compound	space group	system	functional	remark	result
wurtzite GaN with Mg on 8.33% of the cation sites and Ti on 8.33% of the cation sites	-	(0001) film at -2% biaxial strain, one quasi-random Ga40Mg4Ti4N48 cell	LDA	not checked against measurements	ε⊥^S (static, E ⊥ c) 10.04; static dielectric tensor component ε33 at fixed strain 11.75
diffusion of the Si self-interstitial along the coincidence interface of B20 CoSi(001) with Ta-terminated WC-type TaN(0001)	-	coincidence-site match of 8:21 surface cells, θ = 0°, TaN strain -0.5%, -1.5%	PBEsol	the same calculation in r2SCAN missed its lab check; an idealized interface; a path might leave an antisite behind; not relaxed in its magnetic state; the interface was relaxed in a higher electronic state	migration energy barrier in the [100] direction 2.00 eV; migration energy barrier in the [010] direction 2.00 eV
the gas-phase reaction Al(CH3CH(CH2)CH3)3 → Al(CH3CH(CH2)CH3)2 + CH3CH(CH2)CH3	-	-	r2SCAN+rVV10//PBE0-D3(BJ)	not checked against measurements	enthalpy of reaction at 298 K 302.7 kJ mol⁻¹
reaction Ti(N(CH3)2)(Cp)* → Ti(Cp)* + N(CH3)2* on Si/Ti-terminated C54-TiSi2(131) (axes a < b < c)	-	-	r2SCAN+rVV10//rev-vdW-DF2	the same calculation in rev-vdW-DF2 missed its lab check	energy barrier for the surface reaction from the adsorbed initial state 1.46 eV
OH-terminated amorphous HfO₂ (6.7 OH nm⁻²)	-	intact adsorbed trimethyl(pyrrolidino)silane, adsorbed at an areal density of 0.84/nm²	r2SCAN on r2SCAN+rVV10 geometries	one small patch, and a learned potential made the glass	ΔE_vac (adsorbate-covered minus adsorbate-free surface) -0.34 eV
the gas-phase reaction [Zn(iPr)2]2 → 2 Zn(iPr)2	-	-	CCSD(T)//PBE0-D3(BJ)	not checked against measurements; the dimer is a loose pair	ΔH_diss at 298 K 42.2 kJ mol⁻¹
amorphous oxide with a metal composition of In:Ga:Zn = 3:1:1	-	O atom (bonded to 4 In at 2.11 to 2.40 Å), quenched structure 3, no defects	r2SCAN	such values missed their lab check; a learned potential made the glass	NQCC C_Q for ¹⁷O 3.03 MHz; asymmetry parameter of the nuclear quadrupole interaction 0.34
cyclo[CCCH2CHCHCHCHCH] adsorbed on Al/Ir-terminated IrAl(110)	-	-	rev-vdW-DF2	-	adsorbate net charge from Bader charge analysis -0.97 e; work function change upon adsorption at one adsorbate per 1.02 nm² -0.87 eV; upper end of the adsorbate's harmonic vibrational spectrum 3049 1/cm
an O vacancy holding one H in amorphous In-Ga-Zn oxide (In:Ga:Zn = 1:4:1)	-	charge +1, with H bonded to Zn at 1.62 Å, Ga at 1.68 Å, and 2.56 Å from the nearest O	r2SCAN	a learned potential made the glass; this method's wavenumbers just missed their lab check	maximum harmonic vibrational wavenumber of H 1927 1/cm; H Bader charge -0.44 e
amorphous oxide with a metal composition of In:Ga:Zn = 2:3:1	-	O atom (bonded to 2 In and 1 Zn; 3.57 Å from the defect) at an O vacancy holding one H (charge +1; as H on metal; the missing O was bonded to 2 In and 1 Ga; nearest metals Ga at 1.7 Å, In at 2.1 Å, In at 3.3 Å, In at 3.5 Å and Ga at 3.6 Å)	r2SCAN	not checked against measurements; a learned potential made the glass; without the cell's charged background, about 0.2 eV higher per unit of positive charge; with the core hole its sign may differ	O 1s binding energy shift without final-state effects, relative to the O average in the defect-free film -0.24 eV; initial-state ΔBE(O 1s) vs. the same atom without the defect 0.04 eV
first transition state in the aqueous cleavage of the Si-C bond of Si(OH)3-CH=CH2 (a cluster model of a low-k film, as made or after a plasma) by HF	-	3 further explicit waters, etchant at 1 mol/L, associative path; at this point: Si-F forms and H transfer	ωB97M-V/SMD//B3LYP-D4	-	Wiberg bond order (WBO) of the silicon–carbon bond to the leaving group 0.75; IAO net charge q(Si) of the central atom 1.81 e; IAO charge q(C) of the leaving atom -0.60 e; Si-F Wiberg bond order (forming bond) 0.22
an isolated pair of neutral Ar and Ta atoms	-	lowest electronic state found, relative to the separate atoms	scalar-relativistic r2SCAN	not checked against measurements	E_int at R = 0.3 Å 7625.2 eV; E_int at R = 0.35 Å 5090.8 eV; E_int at R = 0.4 Å 3516.0 eV; E_int at R = 0.45 Å 2469.2 eV; E_int at R = 0.5 Å 1767.1 eV; E_int at R = 0.6 Å 970.3 eV
hexagonal indium(III) nitride	-	point defect Si_In	DD-RSH-CAM + a hydrogenic model with r2SCAN's band mass	an unsure finite-size correction; this method missed its lab check	transition level ε(+1/0) measured from the VBM 0.68 eV; transition level ε(+1/0) measured down from the CBM 0.00 eV
BaPd₂Sb₂	P4/nmm, #129	r2SCAN-optimized geometry	LAK + Boltzmann transport with a constant mean free path	not checked against measurements	orbital magnetoresistance with the field perpendicular to the current (three-axis average, field × mean free path = 100 T nm) 4.0 %; orbital magnetoresistance with the field perpendicular to the current (three-axis average, field × mean free path = 1000 T nm) 68 %; orbital contribution to the longitudinal magnetoresistance at Bλ = 100 T nm, averaged over x, y and z 2.0 %; orbital contribution to the longitudinal magnetoresistance at Bλ = 1000 T nm, averaged over x, y and z 21 %
amorphous oxide with a metal composition of In:Ga:Zn = 5:1:6	-	Zn atom (bonded to 5 O; 4.00 Å from the defect) at an O vacancy (charge +2; the missing O was bonded to 1 In and 3 Zn; nearest metals Zn at 2.0 Å, In at 2.3 Å, Zn at 2.4 Å, Zn at 2.5 Å and In at 3.6 Å)	r2SCAN	not checked against measurements; a learned potential made the glass; without the cell's charged background, about 0.2 eV higher per unit of positive charge; with the core hole its sign may differ	Zn 1s binding energy shift without final-state effects, relative to the Zn average in the defect-free film 0.07 eV; initial-state ΔBE(Zn 1s) vs. the same atom without the defect 0.26 eV
the gas-phase ion-pair formation e⁻ + TiCp(OH) → TiCp⁺ + OH⁻ + e⁻	-	-	B2GP-PLYP-D3(BJ)//ωB97X-D3(BJ)	not checked against measurements	thermodynamic energy threshold E_thr at 0 K 9.31 eV
the gas-phase dissociative electron attachment e⁻ + Ti(C5Me5) → Ti⁻ + C5Me5	-	-	B2GP-PLYP-D3(BJ)//ωB97X-D3(BJ)	not checked against measurements; a ground state's spin is unsure	thermodynamic energy threshold E_thr at 0 K 3.43 eV
isolated neutral Mo–Os diatomic system	-	state: lowest found, ratio: interaction energy / unscreened nuclear repulsion energy	scalar-relativistic r2SCAN	not checked against measurements; lacks spin-orbit coupling, which matters here	interatomic screening function at 1.1 Å separation 0.00323; interatomic screening function at 1.2 Å separation 0.00209; interatomic screening function at 1.3 Å separation 0.00130; interatomic screening function at 1.4 Å separation 0.000764; interatomic screening function at 1.5 Å separation 0.000405; interatomic screening function at 1.6 Å separation 0.000170
asymmetric 96° grain boundary (1 -13 4)/(-1 5 5) in C49 ZrSi2	-	-	r2SCAN	-	V_exc per unit area 0.11 Å; minimum Si-Si distance 2.28 Å; smallest distance between an silicon atom and any zirconium atom 2.64 Å; minimum Zr-Zr distance 3.40 Å
clean TiN(100) slab	-	W atom (bonded to 6 F, and to N of the surface) of intact adsorbed WF6, adsorbed at an areal density of 0.86/nm²	r2SCAN ΔSCF on r2SCAN+rVV10 geometries	not checked against measurements; less sure for a transition metal in a compound	ΔBE(W 4f7/2) vs. W bonded to 6 F in gas-phase WF₆, after adding the work function Φ of the adsorbate-free surface -9.42 eV; initial-state W 4f7/2 CLS vs W bonded to 6 F in WF₆(g), after adding Φ of the adsorbate-free surface -4.95 eV; relaxation contribution to the W 4f7/2 chemical shift relative to W bonded to 6 F in the free WF₆ molecule, after addition of the adsorbate-free substrate's work function -4.47 eV
bare W(110)	-	reaction MoO2Cl2 → MoO2Cl* + Cl* at a full inhibitor layer of 3-hexyne (bound by hexyne → C6H9* + ½ H2; 3.4 per nm²), less one molecule per cell,, 1.48 nm² cell	r2SCAN+rVV10	an unconfirmed saddle	transition-state Mo–Cl distance (reacting atoms) 2.46 Å; transition-state Mo–W distance (reacting atoms) 2.77 Å; transition-state Cl–W distance (reacting atoms) 3.16 Å
bixbyite In₂O₃(111) hydroxylated to 3.4 bridging OH groups per nm²	-	band of the bend of OH bonded to Hf and In (the higher in wavenumber of 2 such; one mode per cell) at the reacting site after the step O-H* + HfCl4 → O-HfCl3* + HCl, A_cell = 1.8 nm²	rev-vdW-DF2	such values missed their lab check in r2SCAN+rVV10; noisy force constants; the product may have lower forms	harmonic normal-mode frequency 820 1/cm
zincblende gallium(III) phosphide	-	point defect O_P, charge 0, spin 1/2, about C3v symmetry, nucleus: P with 4 Ga at 2.35 to 2.36 Å, 2.36 Å from the atom with the most spin, mean of 3 alike	PBEsol on HSE06 geometries	-	Voronoi atomic spin population ρ 0.048 electrons
free-standing (001) slab of tetragonal (P42/nmc) Hf₀.₅Zr₀.₅O₂ with 6 cation layers	-	indexed using lattice parameters 3.6, 3.6 and 5.2 Å, alternating planes of hafnium and zirconium, uptake of 2 NH₃ per 26 Å² cell on each face	one-shot HSE06 on r2SCAN+rVV10 orbitals and geometries	not checked against measurements; the lowest empty level may be a vacuum state; it may have no barrier to the lower form; sensitive to the arrangement of H; only metastable; the k-mesh can miss a band edge	E_vac − E_CBM averaged over both faces 0.64 eV; calculated electronic band gap (counting any surface states) 4.51 eV